Computed values

- (100) LiNiO$_2$ surface [C2/m, monoclinic], 9.5 Å thick film: DFT (LDA) (remark: doubtful: it includes the strain energy of another functional's geometry) surface energy σ 1.65 J/m2
- (10$\bar{1}$0) Ga$_3$PAs$_2$ surface [P6$_3$mc, hexagonal], 10.2 Å thick film: DFT (r2SCAN) (remark: doubtful: it includes the strain energy of another functional's geometry) surface energy σ 0.66 J/m2
- Nb2AlC MAX phase [P63/mmc], (10-10) surface, 8.1 Å film: MACE-MPA-0 (machine-learned potential) surface energy σ 2.53 J/m2
- HfSnO4 [Cmmm], (100) surface, 13.7 Å film: MACE-MPA-0 (machine-learned potential) surface energy σ 0.87 J/m2
- (10$\bar{1}$1) Cu$_2$Al$_3$ surface [P$\bar{3}$m1, trigonal], 8.8 Å thick film: PBEsol+D3(BJ) (remark: doubtful: it includes the strain energy of another functional's geometry) surface energy σ 1.74 J/m2
- (001) B20 RhGe surface [P2$_1$3, cubic], 9.7 Å thick film: DFT-PBEsol surface energy σ 1.36 J/m2
- (11$\bar{2}$0) WSiC$_2$ surface [P6$_3$mc, hexagonal], 7.8 Å thick film: DFT-PBE surface energy σ 1.90 J/m2
- CdSe [Fm-3m], (110) surface, 12.0 Å film: PET-OMAD-S (machine-learned potential) surface energy σ 0.57 J/m2